Computed values

[HSE06 on r2SCAN geometries] amorphous InGaZnO4 cooled from the melt at 3 K/ps, O atom (bonded to 2 In and 2 Zn; 3.53 Å from the defect) at an O vacancy holding one H (charge +1; as H on metal; the missing O was bonded to 3 In; nearest metals In at 1.9 Å, In at 2.2 Å, In at 2.3 Å, Ga at 2.9 Å and Ga at 3.5 Å) (remark: such values missed their lab check; a learned potential made the glass; the sign means little, as η is near 1): C_Q(¹⁷O) = -1.21 MHz